First-principles data

Hf at the Σ5 (210)[001] symmetric tilt grain boundary in fcc Rh, substituting for Rh 1.8 Å from the boundary plane, one solute atom per 0.81 nm² by DFT (r2SCAN) (remark: this method missed its lab check) => segregation energy from substitutional solution in bulk rhodium (negative when the solute is bound) -0.46 eV